Calculated properties

[r²SCAN+rVV10] Mg3Zn11O14 in R3, No. 146: net magnetic moment μ = 0.00 μ_B/atom
[r2SCAN meta-GGA] (001) BaIr3O6 surface in Cmcm, No. 63 (remark: on (001), nearest to Ba and O): r2SCAN dissociative adsorption energy of H2 (adjacent fragments) = 0.57 eV
[HSE06 hybrid DFT] Ba8Hf3Ta4O24 in I4/mmm: computed VBM–CBM gap = 3.91 eV
[rev-vdW-DF2] GaO in P-6m2, No. 187: net magnetic moment μ = 0.00 μ_B/atom